Relaxed structures from a DFT study of these cases:
- atomic N on the stepped Rh(211) surface; 1.4 N atoms/nm²
- subsurface interstitial N under the stepped Rh(211) surface; 1.4 N atoms/nm²
- inward diffusion of N at the stepped Rh(211) surface; 1.4 N atoms/nm²
- outward diffusion of N at the stepped Rh(211) surface; 1.4 N atoms/nm²
- the transition state for diffusion of N into the stepped Rh(211) surface; 1.4 N atoms/nm²

They can include metastable forms, forms that only their symmetry keeps from distorting, and reference structures, such as a clean host or a free molecule. Many lattices were held, and may come from another functional. Learned potentials proposed many of the starting structures, and made any amorphous part.

A slab (1 N and 56 Rh atoms), relaxed in rev-vdW-DF2 with the first 16 atoms held:
57
Lattice="8.5123 0 0 -1.7025 8.3403 0 0 0 23.6" pbc="T T F"
Rh 4.256 1.738 5.5
Rh 5.959 3.823 5.5
Rh -0.851 5.908 5.5
Rh 0.851 7.993 5.5
Rh 6.81 1.39 6.277
Rh 0 3.475 6.277
Rh 1.702 5.56 6.277
Rh 3.405 7.645 6.277
Rh 0.851 1.042 7.054
Rh 2.554 3.128 7.054
Rh 4.256 5.213 7.054
Rh 5.959 7.298 7.054
Rh 3.405 0.695 7.831
Rh 5.107 2.78 7.831
Rh 6.81 4.865 7.831
Rh 0 6.95 7.831
Rh 5.976 0.333 8.579
Rh 7.677 2.415 8.581
Rh 0.868 4.504 8.576
Rh 2.574 6.59 8.581
Rh 1.716 2.075 9.379
Rh 3.417 4.159 9.379
Rh 5.117 6.245 9.376
Rh -1.69 8.332 9.376
Rh 4.265 1.73 10.145
Rh 5.966 3.817 10.138
Rh -0.843 5.901 10.143
Rh 0.858 7.986 10.138
Rh 6.813 1.391 10.905
Rh 0.011 3.475 10.895
Rh 1.705 5.549 10.895
Rh 3.405 7.642 10.905
Rh 0.852 1.048 11.696
Rh 2.554 3.127 11.703
Rh 4.251 5.211 11.696
Rh 5.964 7.293 11.681
Rh 6.803 4.864 12.439
Rh 0 6.957 12.439
Rh 3.403 0.704 12.471
Rh 5.098 2.78 12.471
Rh 5.985 0.326 13.2
Rh 7.664 2.415 13.224
Rh 0.861 4.509 13.217
Rh 2.572 6.603 13.224
Rh 5.129 6.255 14.035
Rh -1.698 8.319 14.035
Rh 1.7 2.075 14.069
Rh 3.414 4.175 14.069
Rh 5.977 3.869 14.72
Rh -0.851 5.907 14.739
Rh 0.81 7.965 14.72
Rh 4.211 1.774 14.796
Rh 6.911 1.419 15.524
Rh -0.029 3.524 15.463
Rh 1.649 5.578 15.463
Rh 3.397 7.541 15.524
N 5.22 0.951 16.195

A slab (1 N and 56 Rh atoms), relaxed in rev-vdW-DF2 with the first 16 atoms held:
57
Lattice="8.5123 0 0 -1.7025 8.3403 0 0 0 23.6" pbc="T T F"
Rh 4.256 1.738 5.5
Rh 5.959 3.823 5.5
Rh -0.851 5.908 5.5
Rh 0.851 7.993 5.5
Rh 6.81 1.39 6.277
Rh 0 3.475 6.277
Rh 1.702 5.56 6.277
Rh 3.405 7.645 6.277
Rh 0.851 1.042 7.054
Rh 2.554 3.128 7.054
Rh 4.256 5.213 7.054
Rh 5.959 7.298 7.054
Rh 3.405 0.695 7.831
Rh 5.107 2.78 7.831
Rh 6.81 4.865 7.831
Rh 0 6.95 7.831
Rh 5.977 0.333 8.579
Rh 7.679 2.419 8.58
Rh 0.868 4.503 8.58
Rh 2.572 6.587 8.579
Rh 1.713 2.076 9.379
Rh 3.412 4.163 9.372
Rh 5.116 6.248 9.374
Rh -1.694 8.335 9.372
Rh 4.265 1.736 10.139
Rh 5.97 3.82 10.139
Rh -0.847 5.897 10.139
Rh 0.854 7.984 10.139
Rh 6.814 1.391 10.906
Rh 0.008 3.469 10.907
Rh 1.702 5.556 10.906
Rh 3.412 7.64 10.901
Rh 0.852 1.042 11.705
Rh 2.554 3.127 11.705
Rh 4.262 5.207 11.68
Rh 5.965 7.294 11.68
Rh 3.412 0.689 12.426
Rh 6.803 4.871 12.45
Rh 5.081 2.778 12.463
Rh -0.003 6.976 12.463
Rh 5.966 0.331 13.211
Rh 7.669 2.425 13.221
Rh 0.861 4.511 13.221
Rh 2.571 6.599 13.211
Rh 3.429 4.211 14.035
Rh 6.775 8.308 14.035
Rh 1.68 2.104 14.099
Rh 5.13 6.237 14.053
Rh 5.957 3.83 14.746
Rh -0.858 5.908 14.746
Rh 4.321 1.755 14.832
Rh 0.848 7.926 14.832
Rh 6.806 1.419 15.46
Rh -0.066 3.529 15.477
Rh 1.674 5.558 15.46
Rh 3.46 7.6 15.462
N 2.637 1.322 15.577

A slab (1 N and 56 Rh atoms), relaxed in rev-vdW-DF2 with the first 16 atoms held:
57
Lattice="8.5123 0 0 -1.7025 8.3403 0 0 0 23.6" pbc="T T F"
Rh 4.256 1.738 5.5
Rh 5.959 3.823 5.5
Rh -0.851 5.908 5.5
Rh 0.851 7.993 5.5
Rh 6.81 1.39 6.277
Rh 0 3.475 6.277
Rh 1.702 5.56 6.277
Rh 3.405 7.645 6.277
Rh 0.851 1.042 7.054
Rh 2.554 3.128 7.054
Rh 4.256 5.213 7.054
Rh 5.959 7.298 7.054
Rh 3.405 0.695 7.831
Rh 5.107 2.78 7.831
Rh 6.81 4.865 7.831
Rh 0 6.95 7.831
Rh 5.975 0.336 8.584
Rh 7.676 2.418 8.584
Rh 0.869 4.504 8.568
Rh 2.571 6.588 8.568
Rh 1.712 2.079 9.375
Rh 3.418 4.159 9.375
Rh 5.116 6.247 9.375
Rh -1.694 8.333 9.377
Rh 4.264 1.732 10.146
Rh 5.965 3.816 10.146
Rh -0.845 5.903 10.138
Rh 0.857 7.987 10.138
Rh 6.81 1.39 10.902
Rh 0.008 3.482 10.889
Rh 1.713 5.552 10.891
Rh 3.4 7.636 10.889
Rh 0.857 1.044 11.682
Rh 2.547 3.129 11.694
Rh 4.253 5.218 11.695
Rh 5.959 7.292 11.682
Rh 0.001 6.95 12.433
Rh 3.405 0.704 12.454
Rh 5.079 2.803 12.467
Rh 6.801 4.863 12.454
Rh 0.86 4.498 13.209
Rh 2.575 6.599 13.209
Rh 5.946 0.327 13.268
Rh 7.679 2.45 13.268
Rh 1.734 2.107 14.075
Rh 3.396 4.178 14.067
Rh 5.093 6.221 14.075
Rh -1.625 8.277 14.087
N 7.167 1.099 14.595
Rh -0.844 5.907 14.729
Rh 0.854 7.986 14.729
Rh 4.202 1.76 14.767
Rh 5.926 3.871 14.767
Rh -0.029 3.559 15.51
Rh 1.66 5.595 15.458
Rh 3.317 7.657 15.509
Rh 6.419 1.709 16.139

A slab (1 N and 56 Rh atoms), relaxed in rev-vdW-DF2 with the first 16 atoms held:
57
Lattice="8.5123 0 0 -1.7025 8.3403 0 0 0 23.6" pbc="T T F"
Rh 4.256 1.738 5.5
Rh 5.959 3.823 5.5
Rh -0.851 5.908 5.5
Rh 0.851 7.993 5.5
Rh 6.81 1.39 6.277
Rh 0 3.475 6.277
Rh 1.702 5.56 6.277
Rh 3.405 7.645 6.277
Rh 0.851 1.042 7.054
Rh 2.554 3.128 7.054
Rh 4.256 5.213 7.054
Rh 5.959 7.298 7.054
Rh 3.405 0.695 7.831
Rh 5.107 2.78 7.831
Rh 6.81 4.865 7.831
Rh 0 6.95 7.831
Rh 5.975 0.328 8.579
Rh 7.678 2.419 8.578
Rh 0.873 4.505 8.579
Rh 2.572 6.588 8.583
Rh 1.717 2.081 9.369
Rh 3.417 4.166 9.378
Rh 5.114 6.244 9.378
Rh -1.696 8.327 9.369
Rh 4.268 1.737 10.129
Rh 5.965 3.818 10.149
Rh -0.848 5.897 10.129
Rh 0.861 7.985 10.123
Rh 6.81 1.384 10.902
Rh 0.006 3.476 10.902
Rh 1.708 5.565 10.923
Rh 3.402 7.639 10.923
Rh 0.822 1.067 11.635
Rh 2.564 3.138 11.681
Rh 4.263 5.207 11.706
Rh 5.951 7.285 11.681
Rh 3.423 0.691 12.475
Rh 5.096 2.766 12.455
Rh 6.821 4.879 12.455
Rh 0.007 6.933 12.475
Rh 5.996 0.32 13.225
Rh 7.662 2.432 13.211
Rh 0.886 4.487 13.225
Rh 2.593 6.571 13.285
N 1.913 0.176 13.763
Rh 1.738 2.115 14.135
Rh 3.455 4.132 14.067
Rh 5.155 6.214 14.067
Rh 6.787 8.299 14.135
Rh 4.336 1.72 14.791
Rh 5.971 3.813 14.758
Rh -0.818 5.833 14.791
Rh 1.016 7.858 15.303
Rh 6.822 1.426 15.48
Rh -0.032 3.457 15.479
Rh 1.726 5.421 15.507
Rh 3.545 7.65 15.507

A slab (1 N and 56 Rh atoms), relaxed in rev-vdW-DF2 with the first 16 atoms held:
57
Lattice="8.5123 0 0 -1.7025 8.3403 0 0 0 23.6" pbc="T T F"
Rh 4.256 1.738 5.5
Rh 5.959 3.823 5.5
Rh -0.851 5.908 5.5
Rh 0.851 7.993 5.5
Rh 6.81 1.39 6.277
Rh 0 3.475 6.277
Rh 1.702 5.56 6.277
Rh 3.405 7.645 6.277
Rh 0.851 1.042 7.054
Rh 2.554 3.128 7.054
Rh 4.256 5.213 7.054
Rh 5.959 7.298 7.054
Rh 3.405 0.695 7.831
Rh 5.107 2.78 7.831
Rh 6.81 4.865 7.831
Rh 0 6.95 7.831
Rh 5.977 0.332 8.581
Rh 7.68 2.417 8.581
Rh 0.868 4.503 8.582
Rh 2.571 6.589 8.582
Rh 1.715 2.074 9.372
Rh 3.417 4.161 9.375
Rh 5.121 6.246 9.372
Rh -1.691 8.331 9.379
Rh 4.26 1.726 10.136
Rh 5.971 3.821 10.136
Rh -0.839 5.902 10.142
Rh 0.859 7.982 10.142
Rh 6.811 1.389 10.892
Rh 0.004 3.473 10.899
Rh 1.712 5.552 10.906
Rh 3.407 7.641 10.899
Rh 0.843 1.045 11.702
Rh 2.548 3.126 11.694
Rh 4.257 5.219 11.694
Rh 5.955 7.305 11.701
Rh 3.384 0.697 12.444
Rh 5.082 2.801 12.407
Rh 6.804 4.885 12.444
Rh 0.003 6.947 12.453
Rh 5.98 0.351 13.247
Rh 0.857 4.484 13.221
Rh 2.586 6.603 13.221
Rh 7.66 2.41 13.25
Rh 3.407 4.169 14.046
Rh -1.641 8.289 14.047
Rh 1.725 2.074 14.061
Rh 5.122 6.234 14.06
Rh -0.84 5.88 14.745
Rh 0.88 7.988 14.744
Rh 4.249 1.701 14.754
N 6.249 1.85 14.752
Rh 5.993 3.838 14.756
Rh 0.063 3.501 15.504
Rh 1.682 5.577 15.456
Rh 3.392 7.579 15.504
Rh 7.315 0.951 15.945

A slab (1 N and 56 Rh atoms), relaxed in rev-vdW-DF2 with the first 16 atoms held:
57
Lattice="8.5123 0 0 -1.7025 8.3403 0 0 0 23.6" pbc="T T F"
Rh 4.256 1.738 5.5
Rh 5.959 3.823 5.5
Rh -0.851 5.908 5.5
Rh 0.851 7.993 5.5
Rh 6.81 1.39 6.277
Rh 0 3.475 6.277
Rh 1.702 5.56 6.277
Rh 3.405 7.645 6.277
Rh 0.851 1.042 7.054
Rh 2.554 3.128 7.054
Rh 4.256 5.213 7.054
Rh 5.959 7.298 7.054
Rh 3.405 0.695 7.831
Rh 5.107 2.78 7.831
Rh 6.81 4.865 7.831
Rh 0 6.95 7.831
Rh 5.977 0.332 8.576
Rh 7.678 2.419 8.579
Rh 0.87 4.503 8.576
Rh 2.573 6.587 8.581
Rh 1.714 2.08 9.373
Rh 3.416 4.165 9.375
Rh 5.114 6.245 9.375
Rh -1.695 8.329 9.373
Rh 4.267 1.738 10.131
Rh 5.966 3.817 10.145
Rh -0.85 5.897 10.131
Rh 0.865 7.982 10.115
Rh 6.811 1.387 10.907
Rh 0.003 3.474 10.907
Rh 1.71 5.561 10.915
Rh 3.406 7.638 10.915
Rh 0.821 1.067 11.663
Rh 2.564 3.147 11.684
Rh 4.261 5.209 11.7
Rh 5.941 7.284 11.684
Rh 3.454 0.707 12.453
Rh 5.093 2.782 12.46
Rh 6.805 4.879 12.46
Rh -0.002 6.9 12.453
Rh 5.98 0.329 13.23
Rh 7.646 2.445 13.225
Rh 0.874 4.5 13.23
Rh 2.596 6.568 13.255
N 1.724 0.33 13.499
Rh 3.445 4.15 14.074
Rh 5.135 6.22 14.074
Rh 1.727 2.172 14.196
Rh 6.73 8.299 14.196
Rh 4.314 1.746 14.79
Rh 5.949 3.83 14.761
Rh -0.848 5.849 14.79
Rh 0.97 7.896 15.002
Rh 6.786 1.447 15.495
Rh -0.06 3.487 15.495
Rh 1.704 5.493 15.494
Rh 3.471 7.658 15.494

A slab (1 N and 56 Rh atoms), relaxed in rev-vdW-DF2 with the first 16 atoms held:
57
Lattice="8.5123 0 0 -1.7025 8.3403 0 0 0 23.6" pbc="T T F"
Rh 4.256 1.738 5.5
Rh 5.959 3.823 5.5
Rh -0.851 5.908 5.5
Rh 0.851 7.993 5.5
Rh 6.81 1.39 6.277
Rh 0 3.475 6.277
Rh 1.702 5.56 6.277
Rh 3.405 7.645 6.277
Rh 0.851 1.042 7.054
Rh 2.554 3.128 7.054
Rh 4.256 5.213 7.054
Rh 5.959 7.298 7.054
Rh 3.405 0.695 7.831
Rh 5.107 2.78 7.831
Rh 6.81 4.865 7.831
Rh 0 6.95 7.831
Rh 5.997 0.316 8.582
Rh 7.653 2.418 8.591
Rh 0.851 4.518 8.595
Rh 2.566 6.613 8.591
Rh 1.59 2.005 9.327
Rh 3.461 4.296 9.327
Rh 5.138 6.26 9.403
Rh 6.811 8.309 9.403
Rh 4.395 1.624 10.19
Rh 5.994 3.825 10.179
Rh -0.837 5.896 10.175
Rh 0.856 7.958 10.179
N 2.934 2.817 10.354
Rh 6.857 1.378 10.96
Rh 0.009 3.471 10.968
Rh 1.708 5.552 10.968
Rh 3.427 7.602 10.96
Rh 5.969 7.29 11.747
Rh 0.87 1.025 11.769
Rh 4.277 5.198 11.769
Rh 2.505 3.167 12.132
Rh 3.408 0.674 12.525
Rh 5.129 2.782 12.525
Rh 6.801 4.874 12.506
Rh -0.01 6.957 12.506
Rh 5.98 0.33 13.267
Rh 7.696 2.415 13.283
Rh 0.792 4.566 13.336
Rh 2.578 6.572 13.284
Rh 5.123 6.253 14.13
Rh -1.697 8.325 14.13
Rh 1.684 2.045 14.31
Rh 3.441 4.196 14.31
Rh 4.261 1.734 14.798
Rh 5.971 3.831 14.809
Rh -0.872 5.925 14.833
Rh 0.846 7.979 14.809
Rh 6.772 1.414 15.512
Rh 3.374 7.678 15.512
Rh -0.062 3.514 15.552
Rh 1.653 5.613 15.552

A slab (1 N and 56 Rh atoms), relaxed in rev-vdW-DF2 with the first 16 atoms held:
57
Lattice="8.5123 0 0 -1.7025 8.3403 0 0 0 23.6" pbc="T T F"
Rh 4.256 1.738 5.5
Rh 5.959 3.823 5.5
Rh -0.851 5.908 5.5
Rh 0.851 7.993 5.5
Rh 6.81 1.39 6.277
Rh 0 3.475 6.277
Rh 1.702 5.56 6.277
Rh 3.405 7.645 6.277
Rh 0.851 1.042 7.054
Rh 2.554 3.128 7.054
Rh 4.256 5.213 7.054
Rh 5.959 7.298 7.054
Rh 3.405 0.695 7.831
Rh 5.107 2.78 7.831
Rh 6.81 4.865 7.831
Rh 0 6.95 7.831
Rh 5.972 0.333 8.595
Rh 7.651 2.421 8.581
Rh 0.86 4.53 8.581
Rh 2.571 6.592 8.595
Rh 1.748 2.048 9.211
Rh 3.405 4.179 9.404
Rh 5.11 6.253 9.393
Rh 6.802 8.338 9.404
Rh 4.274 1.732 10.174
Rh 5.926 3.826 10.157
Rh -0.861 5.939 10.157
Rh 0.86 7.977 10.174
Rh 6.806 1.373 10.948
Rh -0.138 3.587 10.937
Rh 1.719 5.567 10.949
Rh 3.411 7.64 10.944
N 1.32 2.398 10.991
Rh 4.284 5.233 11.75
Rh 5.944 7.267 11.75
Rh 0.804 0.865 11.918
Rh 2.719 3.21 11.919
Rh 3.428 0.676 12.513
Rh 5.164 2.776 12.513
Rh 6.786 4.884 12.525
Rh 0.015 6.896 12.513
Rh 5.992 0.321 13.273
Rh 7.687 2.417 13.31
Rh 0.872 4.496 13.31
Rh 2.587 6.575 13.273
Rh 1.728 2.064 14.213
Rh 3.463 4.176 14.226
Rh 5.12 6.245 14.157
Rh 6.816 8.282 14.225
Rh 4.275 1.73 14.792
Rh 5.982 3.821 14.822
Rh -0.844 5.886 14.822
Rh 0.863 7.976 14.792
Rh 6.772 1.404 15.528
Rh -0.019 3.491 15.54
Rh 1.681 5.595 15.528
Rh 3.376 7.669 15.519

A slab (1 N and 56 Rh atoms), relaxed in rev-vdW-DF2 with the first 16 atoms held:
57
Lattice="8.5123 0 0 -1.7025 8.3403 0 0 0 23.6" pbc="T T F"
Rh 4.256 1.738 5.5
Rh 5.959 3.823 5.5
Rh -0.851 5.908 5.5
Rh 0.851 7.993 5.5
Rh 6.81 1.39 6.277
Rh 0 3.475 6.277
Rh 1.702 5.56 6.277
Rh 3.405 7.645 6.277
Rh 0.851 1.042 7.054
Rh 2.554 3.128 7.054
Rh 4.256 5.213 7.054
Rh 5.959 7.298 7.054
Rh 3.405 0.695 7.831
Rh 5.107 2.78 7.831
Rh 6.81 4.865 7.831
Rh 0 6.95 7.831
Rh 7.636 2.453 8.539
Rh 5.949 0.311 8.577
Rh 0.885 4.534 8.577
Rh 2.577 6.584 8.595
Rh 1.799 2.097 9.364
Rh 3.424 4.173 9.4
Rh 5.108 6.236 9.4
Rh 6.817 8.243 9.364
N 0.02 1.722 10.188
Rh 4.271 1.729 10.168
Rh 5.941 3.837 10.167
Rh -0.84 5.895 10.168
Rh 0.893 7.959 10.169
Rh 1.729 5.555 10.948
Rh 3.416 7.62 10.948
Rh 6.733 1.354 10.985
Rh 0.02 3.557 10.985
Rh 4.264 5.206 11.746
Rh 0.901 1.002 11.842
Rh 2.598 3.137 11.77
Rh 5.958 7.252 11.77
Rh 3.421 0.692 12.494
Rh 5.111 2.788 12.504
Rh 6.803 4.86 12.504
Rh 0.006 6.935 12.494
Rh 5.982 0.316 13.281
Rh 7.676 2.42 13.324
Rh 0.886 4.501 13.281
Rh 2.583 6.579 13.275
Rh 1.736 2.07 14.144
Rh 3.435 4.152 14.128
Rh 5.131 6.229 14.128
Rh -1.68 8.311 14.144
Rh 4.275 1.724 14.797
Rh 5.968 3.815 14.802
Rh -0.834 5.893 14.797
Rh 0.872 7.976 14.784
Rh 6.784 1.402 15.521
Rh -0.017 3.498 15.521
Rh 1.679 5.581 15.512
Rh 3.38 7.664 15.512

A slab (1 N and 56 Rh atoms), relaxed in rev-vdW-DF2 with the first 16 atoms held:
57
Lattice="8.5123 0 0 -1.7025 8.3403 0 0 0 23.6" pbc="T T F"
Rh 4.256 1.738 5.5
Rh 5.959 3.823 5.5
Rh -0.851 5.908 5.5
Rh 0.851 7.993 5.5
Rh 6.81 1.39 6.277
Rh 0 3.475 6.277
Rh 1.702 5.56 6.277
Rh 3.405 7.645 6.277
Rh 0.851 1.042 7.054
Rh 2.554 3.128 7.054
Rh 4.256 5.213 7.054
Rh 5.959 7.298 7.054
Rh 3.405 0.695 7.831
Rh 5.107 2.78 7.831
Rh 6.81 4.865 7.831
Rh 0 6.95 7.831
Rh 5.976 0.338 8.577
Rh 7.681 2.42 8.582
Rh 0.868 4.501 8.582
Rh 2.566 6.587 8.577
Rh 1.711 2.078 9.384
Rh 3.41 4.161 9.367
Rh 5.118 6.247 9.354
Rh -1.693 8.337 9.367
Rh 4.264 1.738 10.145
Rh 0.852 7.985 10.145
Rh 5.961 3.822 10.152
Rh -0.85 5.906 10.152
Rh 6.822 1.403 10.896
Rh 0.015 3.463 10.916
Rh 1.692 5.546 10.896
Rh 3.383 7.663 10.864
Rh 0.85 1.025 11.704
Rh 2.571 3.133 11.703
Rh 4.273 5.199 11.716
Rh 5.975 7.285 11.717
Rh 3.384 0.712 12.451
Rh 5.117 2.776 12.47
Rh 6.842 4.839 12.469
Rh 0.006 6.942 12.471
N 4.592 6.676 13.064
Rh 7.692 2.402 13.232
Rh 0.888 4.494 13.233
Rh 5.984 0.339 13.255
Rh 2.567 6.58 13.255
Rh 1.728 2.065 14.081
Rh 3.437 4.121 14.128
Rh -1.647 8.32 14.129
Rh 4.271 1.724 14.747
Rh 0.868 7.982 14.748
Rh 5.99 3.765 14.777
Rh -0.788 5.889 14.777
Rh 5.168 6.206 14.781
Rh 6.806 1.401 15.498
Rh 0.01 3.467 15.476
Rh 1.691 5.562 15.498
Rh 3.307 7.725 15.609

A slab (1 N and 56 Rh atoms), relaxed in rev-vdW-DF2 with the first 16 atoms held:
57
Lattice="8.5123 0 0 -1.7025 8.3403 0 0 0 23.6" pbc="T T F"
Rh 4.256 1.738 5.5
Rh 5.959 3.823 5.5
Rh -0.851 5.908 5.5
Rh 0.851 7.993 5.5
Rh 6.81 1.39 6.277
Rh 0 3.475 6.277
Rh 1.702 5.56 6.277
Rh 3.405 7.645 6.277
Rh 0.851 1.042 7.054
Rh 2.554 3.128 7.054
Rh 4.256 5.213 7.054
Rh 5.959 7.298 7.054
Rh 3.405 0.695 7.831
Rh 5.107 2.78 7.831
Rh 6.81 4.865 7.831
Rh 0 6.95 7.831
Rh 5.977 0.336 8.583
Rh 7.678 2.418 8.577
Rh 0.866 4.502 8.583
Rh 2.57 6.589 8.576
Rh 1.716 2.081 9.372
Rh 3.42 4.163 9.374
Rh 5.117 6.242 9.375
Rh -1.695 8.328 9.371
Rh 4.266 1.735 10.142
Rh 5.97 3.813 10.143
Rh -0.847 5.898 10.142
Rh 0.862 7.985 10.137
Rh 6.814 1.382 10.913
Rh 0.009 3.473 10.913
Rh 1.707 5.559 10.896
Rh 3.407 7.642 10.896
Rh 0.862 1.034 11.658
Rh 2.547 3.129 11.697
Rh 4.256 5.213 11.693
Rh 5.956 7.304 11.697
Rh 3.39 0.703 12.45
Rh -0.011 6.963 12.45
Rh 5.104 2.788 12.463
Rh 6.801 4.867 12.463
Rh 5.947 0.323 13.21
Rh 7.66 2.433 13.224
Rh 0.873 4.534 13.21
Rh 2.572 6.588 13.204
Rh 1.767 2.078 14.087
Rh 3.411 4.159 14.059
Rh 5.12 6.252 14.058
Rh -1.683 8.278 14.087
Rh 4.266 1.749 14.739
Rh -0.861 5.896 14.738
Rh 0.902 7.952 14.742
Rh 5.918 3.857 14.76
N -0.023 1.758 14.979
Rh 1.684 5.582 15.457
Rh 3.38 7.659 15.457
Rh 6.67 1.361 15.585
Rh 0.001 3.618 15.586

A slab (1 N and 56 Rh atoms), relaxed in rev-vdW-DF2 with the first 16 atoms held:
57
Lattice="8.5123 0 0 -1.7025 8.3403 0 0 0 23.6" pbc="T T F"
Rh 4.256 1.738 5.5
Rh 5.959 3.823 5.5
Rh -0.851 5.908 5.5
Rh 0.851 7.993 5.5
Rh 6.81 1.39 6.277
Rh 0 3.475 6.277
Rh 1.702 5.56 6.277
Rh 3.405 7.645 6.277
Rh 0.851 1.042 7.054
Rh 2.554 3.128 7.054
Rh 4.256 5.213 7.054
Rh 5.959 7.298 7.054
Rh 3.405 0.695 7.831
Rh 5.107 2.78 7.831
Rh 6.81 4.865 7.831
Rh 0 6.95 7.831
Rh 7.691 2.408 8.548
Rh 5.972 0.328 8.583
Rh 0.873 4.508 8.582
Rh 2.574 6.586 8.581
Rh 1.713 2.068 9.383
Rh 3.407 4.162 9.388
Rh 5.116 6.255 9.388
Rh -1.684 8.334 9.383
Rh 4.233 1.707 10.135
Rh 5.925 3.85 10.084
Rh -0.827 5.936 10.135
Rh 0.865 7.981 10.151
Rh 6.814 1.296 10.897
Rh 0.093 3.491 10.896
Rh 1.713 5.565 10.925
Rh 3.402 7.634 10.926
Rh 0.893 1.009 11.727
Rh 2.559 3.121 11.724
N 6.812 3.125 11.735
Rh 4.234 5.231 11.728
Rh 5.966 7.294 11.724
Rh 3.403 0.684 12.483
Rh 5.026 2.764 12.548
Rh 6.809 4.948 12.548
Rh 0.01 6.954 12.483
Rh 5.972 0.296 13.284
Rh 7.727 2.378 13.349
Rh 0.904 4.514 13.284
Rh 2.573 6.587 13.259
Rh 1.742 2.062 14.102
Rh 3.428 4.161 14.118
Rh 5.121 6.235 14.118
Rh -1.672 8.306 14.102
Rh 4.266 1.715 14.807
Rh -0.827 5.903 14.806
Rh 0.869 7.978 14.792
Rh 5.965 3.817 14.861
Rh 6.778 1.386 15.521
Rh -0.003 3.507 15.52
Rh 1.692 5.581 15.515
Rh 3.382 7.65 15.515

A slab (1 N and 56 Rh atoms), relaxed in rev-vdW-DF2 with the first 16 atoms held:
57
Lattice="8.5123 0 0 -1.7025 8.3403 0 0 0 23.6" pbc="T T F"
Rh 4.256 1.738 5.5
Rh 5.959 3.823 5.5
Rh -0.851 5.908 5.5
Rh 0.851 7.993 5.5
Rh 6.81 1.39 6.277
Rh 0 3.475 6.277
Rh 1.702 5.56 6.277
Rh 3.405 7.645 6.277
Rh 0.851 1.042 7.054
Rh 2.554 3.128 7.054
Rh 4.256 5.213 7.054
Rh 5.959 7.298 7.054
Rh 3.405 0.695 7.831
Rh 5.107 2.78 7.831
Rh 6.81 4.865 7.831
Rh 0 6.95 7.831
Rh 7.662 2.4 8.549
Rh 0.883 4.523 8.548
Rh 5.97 0.332 8.588
Rh 2.572 6.595 8.588
Rh 0.005 0 9.39
Rh 1.74 2.055 9.363
Rh 3.406 4.166 9.39
Rh 5.114 6.25 9.393
Rh 5.944 3.821 10.145
Rh -0.852 5.922 10.145
Rh 4.261 1.737 10.155
Rh 0.853 7.988 10.155
Rh 0.056 3.43 10.706
Rh 6.791 1.388 10.917
Rh 1.701 5.58 10.916
Rh 3.4 7.65 10.93
Rh 0.856 1.037 11.729
Rh 2.56 3.125 11.728
Rh 4.219 5.222 11.715
Rh 5.942 7.333 11.715
Rh 3.395 0.704 12.483
Rh 5.091 2.782 12.488
N -0.394 3.798 12.475
Rh 6.659 4.989 12.515
Rh -0.004 6.966 12.488
Rh 5.954 0.315 13.262
Rh 2.586 6.615 13.262
Rh 7.629 2.258 13.42
Rh 1.017 4.584 13.42
Rh 1.742 2.053 14.121
Rh 3.469 4.153 14.121
Rh 5.106 6.257 14.149
Rh -1.674 8.282 14.122
Rh 4.269 1.729 14.783
Rh 5.977 3.803 14.844
Rh -0.828 5.895 14.843
Rh 0.862 7.982 14.783
Rh 3.36 7.683 15.547
Rh 6.747 1.347 15.594
Rh -0.008 3.484 15.578
Rh 1.73 5.63 15.593
